Simulation summary

| Crystal | Symmetry | Case | Method | Result |
|---|---|---|---|---|
| Ni2Pt3 | R-3m | - | DFT-r2SCAN | net magnetization 0.0 μB/atom |
| Y2IrAuIn4 | Amm2 | 193Ir Mössbauer spectrum | DFT-r2SCAN | δ(Ir) relative to metallic Ir -0.31 mm/s |
| CaMn2Si4O12 | P1, triclinic | - | r2SCAN+U | effective mass of electrons at an angle of 3° to the crystallographic b axis 5.6 m_e |
| MgSO3 | P21/c | - | DFT-r2SCAN | S 3p orbital occupancy per atom 2.1; sulfur 3p band centre (filled states only, valence band top at zero) -5.26 eV; O 2p orbital occupancy per atom 5.0; oxygen 2p band centre (filled states only, valence band top at zero) -3.68 eV |